## ordered Al0.5Ga1.5Se3 (space group P1, No. 1), at the lattice parameters of AlGa3S6
HSE06 results
computed minimum direct band gap: 2.098 eV

## Mn3Sn2Al (space group Cmmm)
r²SCAN results
remark: not the ground state
frequency of the lowest Γ-point optical mode (negative values denote imaginary frequencies): 88.80 cm⁻¹

## face-centered cubic gold, +1.5% biaxial strain parallel to (111)
HSE06 results
remark: doubtful
E_strain: 3.989 meV per atom

## RbCdBiF6 (space group P312)
r2SCAN+D3(BJ) results
remark: doubtful: it includes the strain energy of another functional's geometry
enthalpy of formation: -2.60 eV/atom

## LiSrAs (space group P4/nmm), on the lattice of LiSrP
HSE06 results
frequency of the lowest Γ-point optical mode (negative values denote imaginary frequencies): 98.03 cm⁻¹

## YNbSe4 (space group C2/c, No. 15)
HSE06 results
computed minimum direct band gap: 0.683 eV

## NiCrF6 (space group R-3, No. 148)
PBEsol results
remark: not the ground state
mean atomic volume: 11.5 A^3/atom

## NbNO (space group I41md, No. 109)
r²SCAN results
frequency of the lowest Γ-point optical mode (negative values denote imaginary frequencies): 89.12 cm⁻¹
mean κ_lat (T = 300 K): 9.495 W/(m·K)
phonon thermal conductivity perpendicular to the c-axis at room temperature: 11.81 W/(m·K)
direction-averaged lattice contribution to the thermal conductivity at room temperature with every element isotopically pure: 9.498 W/(m·K)